Computed values

Within PBE+D3, Ag2CO3 [#15] is found to have a total magnetic moment per atom of 0.0 μB/atom. Fe2Co3RuGe2 [P-4m2] was studied in DFT (r2SCAN), where its ΔEf equals -0.2 eV/atom. Cr2VWO8 [#44] was studied in r2SCAN+U fit to orders, mean field, where its mean-field TC from exchange constants fitted to the energies of magnetic configurations equals 229 K. Cr3O4 [#2] was studied in r2SCAN+U, where its maximum local magnetic moment equals 2.99 Bohr magnetons, its magnetisation μ0M equals 0.00 T and its energy of the lowest non-ferromagnetic order relative to the ferromagnetic state equals -76 meV per magnetic atom. Within DFT (r2SCAN), TlScZrS6 [#12] is found to have a calculated bandgap of 1.4 eV. Within r2SCAN+U, Li6Ni13Si6O32 [#2] (remark: the magnetic order is undecided) is found to have a maximum local magnetic moment of 1.68 Bohr magnetons, a magnetisation μ0M of 0.41 T and a magnitude of the spin polarisation P at the Fermi energy of 100 %. Within r2SCAN+rVV10, NaBiTi2O6 [#148] is found to have a bulk elastic modulus of 62 GPa. Ba2YUO6 [Fm-3m] was studied in DFT (r2SCAN) (remark: the magnetic order is undecided), where its total magnetic moment per atom equals 0.0 μB/atom.